First-principles data

With r2SCAN, we obtain for an extra Ir atom in hydrogenated amorphous silicon carbonitride (SiCN:H) with 39% H (charge +2, mean over cells' lowest sites) (remark: the glass is a bond-switching model) a Bader charge of Ir of -0.12 e and a net spin moment of 1 μB.